Simulation summary

Q: What does rev-vdW-DF2 give for a single S_Si defect 4.5 Å beneath the Si-terminated IrSi(011) surface (b < a < c setting) (remark: a whole plane shifted sideways, so it may depend on the slab's size)?
A: The vertical position of S above the clean surface's outermost atoms is -4.43 Å, the off-site displacement of S is 0.28 Å, the shortest S–Ir distance is 2.38 Å, the shortest S–Si distance is 2.87 Å, the S Bader charge is -0.30 e and the maximum host-atom displacement is 0.37 Å.

Task: estimate the rev-vdW-DF2 result for a substitutional S atom in the top layer of Pd(111).
Answer: vertical position of S above the clean surface's outermost atoms -0.08 Å, off-site displacement of S 0.75 Å, shortest S–Pd distance 2.27 Å, S Bader charge -0.19 e and maximum host-atom displacement 0.26 Å

Q: What does rev-vdW-DF2 give for S_Cu in Cu(100) (site depth 5.4 Å)?
A: The vertical position of S above the clean surface's outermost atoms is -5.29 Å, the off-site displacement of S is 0.07 Å, the shortest S–Cu distance is 2.55 Å, the S Bader charge is -0.63 e and the maximum host-atom displacement is 0.09 Å.

Task: estimate the rev-vdW-DF2 result for the S_Al defect 4.9 Å beneath the Al/Sc-terminated (111) surface of Al3Sc.
Answer: vertical position of S above the clean surface's outermost atoms -4.94 Å, off-site displacement of S 0.06 Å, shortest S–Sc distance 2.64 Å, shortest S–Al distance 2.98 Å, S Bader charge -1.33 e and maximum host-atom displacement 0.28 Å